Simulation summary

PET-OMAD-S (machine-learned potential) gives CuIr2Mg6 [#164] a G_Hill of 33.21 GPa, a polycrystalline Young's modulus (Hill) of 88.12 GPa, a C11 of 163.2 GPa, a C12 of 66.84 GPa, a C13 of 36.09 GPa and a C33 of 161.0 GPa. DD-r2SCANH predicts that Cu2ZnSiS4 [#31] has a computed direct band gap of 2.770 eV. Experimentally, it has a smallest direct gap of 3.32 eV (wurtz-stannite, 300 K). hybrid DFT (HSE06) predicts that Zn3CaMgO5 [#44] has an E_form of -1.98 eV/atom. DFT (r2SCAN) gives TlBaO6I [#149] (remark: without LO-TO splitting) a highest-frequency Γ mode without LO–TO splitting of 687 1/cm. DFT (PBEsol) predicts that Au4AgBa2As3 [#115] has an E_form of -0.53 eV/atom. DFT (PBEsol) predicts that Al3TiN4 [#221] has an E_form of -1.38 eV/atom. hybrid DFT (HSE06) predicts that ZnMgBa6O8 [#155] has a volume per atom of 18.7 A^3/atom. DFT (r2SCAN) predicts that CuPdTiY [#216] has a theoretical density of 6.944 g/cm^3, a nearest-neighbor distance averaged over all atoms of 2.877 Å, a unit cell dimension a of 6.645 Å and an average of the 8 shortest interatomic distances from the Ti site of 2.877 Å. DFT (r2SCAN) predicts that PdSrSb [#187] ([1-100] axis strained by +3%, remaining dimensions unchanged) (remark: without LO-TO splitting) has a highest-frequency Γ mode without LO–TO splitting of 175 1/cm. MACE-MPA-0 (machine-learned potential) gives Lu2Sc4TaO12 [P1] a volume per atom of 12.2 A^3/atom. MACE-MPA-0 (machine-learned potential) predicts that YLuO4 [C2/m] has an aggregate shear-wave velocity VS of 2.867 km s⁻¹ and a Debye temperature ΘD from the average sound velocity of 410.3 K. DFT (LDA) gives GaAlB2P4 [Amm2] a computed band gap Eg of 0.67 eV. DFT (r2SCAN) gives pseudocubic Si3P4 [#215] a C44 of 78.21 GPa, a ν (Hill average) of 0.188, a polycrystalline longitudinal sound velocity of 7.853 km s⁻¹, an aggregate shear-wave velocity VS of 4.868 km s⁻¹ and a Debye temperature ΘD from the average sound velocity of 602.2 K. DFT (PBEsol) predicts that MnGe4S2Se3 [#160] (remark: not the ground state; doubtful: the gap is so narrow that the bands may be inverted) has a conduction-band effective mass of 0.46 m0. DFT (r2SCAN) gives L12 Ni3V a density of states N(E) averaged over approximately EF ± 0.2 eV of 0.999 states/eV per atom, a Fermi velocity averaged over the Fermi surface of 1.874 10⁵ m/s, a spin polarization ratio near the Fermi energy of 93.26 % and a largest local magnetic moment (spin contribution) of 1.114 Bohr magnetons. MACE-MPA-0 (machine-learned potential) gives Pt6CoFe2Hf3 [#12] an E_form of -0.80 eV/atom. DFT (r2SCAN) predicts that ScLuLa6O2 [#225] (-0.5% isotropic strain within the (001) plane) has a volume per atom of 27.1 A^3/atom. PET-OMat-S+D3(BJ) (machine-learned potential) gives AgSnSb [F-43m] (+0.75% uniaxial strain along [001]) (remark: without LO-TO splitting) a highest-frequency Γ mode without LO–TO splitting of 116 1/cm. vdW-DF-cx gives CaSeO4 [#141] a computed band gap Eg of 3.84 eV. hybrid DFT (HSE06) gives Zn7Se6Te [R3m] a computed band gap Eg of 1.37 eV. hybrid DFT (HSE06) gives NiAu3 [I4/mmm] (remark: doubtful) a Fermi velocity averaged over the Fermi surface of 9.098 10⁵ m/s. PBEsol+D3(BJ) predicts that SnCaBa2Se2S2 [#10] (remark: doubtful: it includes the strain energy of another functional's geometry) has a formation energy referenced to the P2/m phases of Ba2CaSnSe4 and Ba2CaSnS4 of 16.22 meV per atom. evGW0@r2SCAN predicts that Be2Zn3S4Se [I-4m2] (+1.2% shear strain between [100] and [001]) has a computed direct band gap of 4.326 eV. hybrid DFT (HSE06) predicts that Sc2LaN [#166] (lattice parameters set to YSc2N values) has a computed band gap Eg of 0.00 eV.